According to DFT-r2SCAN, TiNbVAl (F-43m) has a ρ of 5.59 g cm⁻³, an energy above the convex hull of competing phases of 2 meV/atom, a cohesive energy of 5.13 eV atom⁻¹ and a N(EF) of 0.33 per eV per atom. Experiment gives TiNbVAl (bcc, Im-3m) a density of 5.5 g/cm³.
At the DFT-r2SCAN level, Cu2S (dicopper sulfide) (P4212) shows a ρ of 5.13 g cm⁻³, a cohesive energy of 3.77 eV atom⁻¹ and a N(EF) of 0.023 per eV per atom. In the lab, Cu2S (phase not stated) shows a cohesive energy of 3.55 eV per atom (heats of formation). In the lab, Cu2S (rhombic, P21/c) shows a density of 5.6 g/cm³ (288 to 298 K).